Calculated properties

With r2SCAN-L, we obtain for cubic Ba4C3F in Pm-3m an atomic volume of 24.3 A^3/atom.
With MACE-MPA-0 (machine-learned potential), we obtain for monoclinic Cd4Zn2SeS3Te2 in C2 an atomic volume of 27.9 A^3/atom.